Simulation summary

compound, system, theory, remark, smallest bonded Pt–Pt distance [Å], longest Pt-Pt bond distance [Å], d(Pt–Ru_ads) [Å]
adsorbate-free Pt(111), "surface Pt atom (bonded to 9 Pt, and to Ru of the adsorbate; level with the adsorbate-free surface's top heavy atom) beside the adsorbed product of the step Ru(dmbd)(CO)3 → Ru(dmbd)(CO)2* + CO* (dmbd = 2,3-dimethylbutadiene), surface coverage 0.94 nm⁻²", r²SCAN+rVV10, the program warned about the relaxation's electronic state; the product may have lower forms, 2.70, 2.98, 2.59